Computed values

Q: What does r2SCAN give for Ni3Al on amorphous HfO2 (remark: a learned potential made the glass; this method failed a lab check: effective work function on HfO₂)?
A: The effective work function is 4.020 eV.

Task: estimate the r2SCAN result for crystalline AuNb on amorphous HfO2 with 2 O/nm² between them (remark: a learned potential made the glass; this method failed its lab check).
Answer: effective work function 4.161 eV

Q: What does r2SCAN give for a largely disordered Zn3Ca/a-Al2O3 stack, with 7 O/nm² at the interface (remark: a learned potential made the glass; this method failed its lab check)?
A: The effective work function is 3.713 eV.

Q: What does r2SCAN give for largely disordered Au3Al on amorphous Al2O3 with 4.5 O/nm² between them (remark: a learned potential made the glass; this method failed its lab check)?
A: The effective work function is 5.331 eV.

Q: What does r2SCAN give for a crystalline WZrN2/a-Al2O3 stack, with 2 O/nm² at the interface (remark: a learned potential made the glass; this method failed its lab check)?
A: The effective work function is 4.945 eV.

Q: What does r2SCAN give for largely disordered Os3Ca on amorphous HfO2 with 4.5 O/nm² between them (remark: a learned potential made the glass; this method failed its lab check)?
A: The effective work function is 4.086 eV.

Task: estimate the r2SCAN result for a crystalline Os3Zr/a-ZrO2 stack, with 4.5 O/nm² at the interface (remark: a learned potential made the glass; this method failed its lab check).
Answer: effective work function 4.209 eV

Task: estimate the r2SCAN result for a Ni3Mn/a-HfO2 stack (remark: a learned potential made the glass; this method failed a lab check: effective work function on HfO₂).
Answer: effective work function 4.289 eV

Q: What does r2SCAN give for a V3Tc/a-ZrO2 stack (remark: a learned potential made the glass; this method failed a lab check: effective work function on HfO₂)?
A: The effective work function is 4.019 eV.

Task: estimate the r2SCAN result for a largely disordered Au3Cr/a-Al2O3 stack, with 7 O/nm² at the interface (remark: a learned potential made the glass; this method failed its lab check).
Answer: effective work function 6.113 eV

Q: What does r2SCAN give for Y3Ag on amorphous Al2O3 (remark: a learned potential made the glass; this method failed a lab check: effective work function on HfO₂)?
A: The effective work function is 3.508 eV.

Task: estimate the r2SCAN result for a crystalline MoNbC2/a-ZrO2 stack, with 4.5 O/nm² at the interface (remark: a learned potential made the glass; this method failed its lab check).
Answer: effective work function 3.914 eV

Q: What does r2SCAN give for crystalline HfRe on amorphous ZrO2 with 7 O/nm² between them (remark: a learned potential made the glass; this method failed its lab check)?
A: The effective work function is 3.635 eV.

Q: What does r2SCAN give for a BiMn/a-ZrO2 stack (remark: a learned potential made the glass; this method failed a lab check: effective work function on HfO₂)?
A: The effective work function is 4.279 eV.

Task: estimate the r2SCAN result for a Mn3Ta/a-Al2O3 stack (remark: a learned potential made the glass; this method failed a lab check: effective work function on HfO₂).
Answer: effective work function 3.847 eV

Q: What does r2SCAN give for a largely disordered Ni3Cd/a-Al2O3 stack, with 2 O/nm² at the interface (remark: a learned potential made the glass; this method failed its lab check)?
A: The effective work function is 4.449 eV.

Q: What does r2SCAN give for Sb3Be on amorphous ZrO2 (remark: a learned potential made the glass; this method failed a lab check: effective work function on HfO₂)?
A: The effective work function is 4.044 eV.

Q: What does r2SCAN give for an Os3Ta/a-SiO2 stack (remark: a learned potential made the glass)?
A: The effective work function is 4.278 eV and the work function of the parted electrode is 4.442 eV.

Q: What does r2SCAN give for a Pt3Ru/a-SiO2 stack (remark: a learned potential made the glass)?
A: The effective work function is 5.025 eV, the work function of the parted electrode is 5.286 eV and the unrelaxed work of separation is 0.482 J/m².

Task: estimate the r2SCAN result for an AlBa/a-HfO2 stack (remark: a learned potential made the glass; this method failed a lab check: effective work function on HfO₂).
Answer: effective work function 3.239 eV

Task: estimate the r2SCAN result for a crystalline Ta3Ir/a-Al2O3 stack, with 4.5 O/nm² at the interface (remark: a learned potential made the glass; this method failed its lab check).
Answer: effective work function 4.213 eV

Q: What does r2SCAN give for a largely disordered IrTi/a-Al2O3 stack, with 4.5 O/nm² at the interface (remark: a learned potential made the glass; this method failed its lab check)?
A: The effective work function is 4.645 eV.

Q: What does r2SCAN give for largely disordered IrSc on amorphous HfSiO4 with 4.5 O/nm² between them (remark: a learned potential made the glass; this method failed its lab check)?
A: The effective work function is 4.039 eV.

Q: What does r2SCAN give for a crystalline Ti3NbC4/a-ZrO2 stack, with 2 O/nm² at the interface (remark: a learned potential made the glass; this method failed its lab check)?
A: The effective work function is 3.640 eV.

Task: estimate the r2SCAN result for crystalline Be3Ni on amorphous HfSiO4 with 4.5 O/nm² between them (remark: a learned potential made the glass; this method failed its lab check).
Answer: effective work function 3.843 eV

Q: What does r2SCAN give for a crystalline Ir/a-ZrO2 stack, with 4.5 O/nm² at the interface (remark: a learned potential made the glass; this method failed its lab check)?
A: The effective work function is 5.472 eV.

Q: What does r2SCAN give for a crystalline NbTaC2/a-HfO2 stack, with 4.5 O/nm² at the interface (remark: a learned potential made the glass; this method failed its lab check)?
A: The effective work function is 3.931 eV.

Task: estimate the r2SCAN result for RuTa on amorphous ZrO2 (remark: a learned potential made the glass; this method failed a lab check: effective work function on HfO₂).
Answer: effective work function 4.119 eV

Task: estimate the r2SCAN result for a Hf3Co/a-HfO2 stack (remark: a learned potential made the glass; this method failed a lab check: effective work function on HfO₂).
Answer: effective work function 3.505 eV

Q: What does r2SCAN give for largely disordered NbPt on amorphous ZrO2 with 4.5 O/nm² between them (remark: a learned potential made the glass; this method failed its lab check)?
A: The effective work function is 4.218 eV.

Q: What does r2SCAN give for a crystalline AlTc/a-ZrO2 stack (remark: a learned potential made the glass; this method failed its lab check)?
A: The effective work function is 4.118 eV.

Q: What does r2SCAN give for a crystalline Ti3AlN4/a-ZrO2 stack, with 2 O/nm² at the interface (remark: a learned potential made the glass; this method failed its lab check)?
A: The effective work function is 3.972 eV.